First-principles data

- orthorhombic TlKS [#62]: DFT (PBEsol) lowest q = 0 optical phonon frequency ν_opt (minus sign if imaginary) 19.41 cm^-1
- Sr8Ir4Fe3Co [R3m]: DFT (LDA) (remark: doubtful: it includes the strain energy of another functional's geometry) ΔE_f 0.01 eV atom⁻¹
- monoclinic RuO4 [#15], +2% biaxial strain in the (001) plane, other dimensions held: DD-r2SCANH calculated smallest valence-to-conduction band gap at the same k-point 4.921 eV
- trigonal SnHfMoS6 [#156]: hybrid DFT (HSE06) D(E) averaged from about 0.2 eV below to about 0.2 eV above E_F 0.110 states/eV per atom
- trigonal MgCdZn4O6 [#143]: MACE-MPA-0 (machine-learned potential) ΔE_f -1.69 eV atom⁻¹
- monoclinic AlGa3Te3Se [#8], -1% biaxial strain in the (001) plane: HSE06+D3 longest Ga–neighbour distance in the first coordination sphere 2.635 angstrom, strain perpendicular to the (001) plane 0.559 %
- hexagonal Ni6ZnSn [#187]: DFT (r2SCAN) ΔE_f -0.10 eV atom⁻¹
- monoclinic SiF4 [#15], +2% biaxial strain in the (001) plane, other dimensions held: HSE06+D3 (remark: doubtful) orientationally averaged effective hole mass (harmonic average) 7.606 mₑ